DFT results

S8Sn3Zr in P3m1 by PET-MAD-S 1.6+D3(BJ) (machine-learned potential) → elastic constant C44 8.57 GPa, Poisson's ratio (Hill average) 0.261
Ca2Mn2NP2 in C2/m by DFT-HSE06 (remark: doubtful: it includes the strain energy of another functional's geometry) → formation energy -0.37 eV per atom
Mo3Ta5 in Pmm2, neutral point defect Ta_{Mo} (next to 4 Mo and 4 Ta), 32-atom host supercell, Mo-rich regime by SevenNet-l3i5 (machine-learned potential) → formation energy 0.18 eV
D019 Ir3W in P6_3/mmc, point defect Fe_{W}, 1 in every 6 substituted by MACE-MPA-0 (machine-learned potential) → substitution energy 1.12 eV
SrPdP in I41md by PBEsol+DMFT → largest lasting moment of a d shell in the paramagnet 0.020 μB, largest instantaneous moment of a d shell 0.666 μB, mass enhancement of the quasiparticles 1.018
Sc3CuAl2 in P4/mmm by HSE12s → volume 18.8 Å³ per atom
Ba2S3Sr in P-3m1, point defect Y_{Ba}, 1 in every 18 substituted by DFT-PBEsol (remark: doubtful) → substitution energy 0.27 eV
Pt4Rh in I4/m by PET-OMat-S (machine-learned potential) → volume 15.3 Å³ per atom
Ag2AuGaLa4 (10-10) surface in R-3m, film thickness 7.6 Å by SG4 → work function 2.81 eV
Al2IrV in Fm-3m by DFT-PBEsol → calculated band gap 0.00 eV
As3B5PSb (11-20) surface in R3m, film thickness 3.4 Å by r2SCAN+D3(BJ)-ATM → electron affinity 4.11 eV
CdCu2Nd2 in Cmmm by DFT-HSE06 → calculated band gap 0.00 eV
Ca2MnO6Sb in C2/m, neutral point defect H_{i}, 40-atom supercell, elemental reference states by MS-PBEl (remark: not the ground state; doubtful: it includes the strain energy of another functional's geometry) → formation energy 3.82 eV
InTiZr2 in P4/mmm, point defect Ta_{Zr}, 1 in every 16 substituted by GAM → substitution energy 0.66 eV
Mn3Si in Pmmn by PBEsol+DMFT → largest lasting moment of a d shell in the paramagnet 1.653 μB, largest instantaneous moment of a d shell 2.522 μB
Fe4Ge2Zr in P4_2/mnm by DFT-PBEsol → elastic constant C13 154.6 GPa, elastic constant C33 302.6 GPa, elastic constant C44 124.2 GPa, highest zone-centre vibration of the computed cell 356.3 cm⁻¹, largest spin moment on one atom 1.002 μB, Poisson's ratio (Hill average) 0.300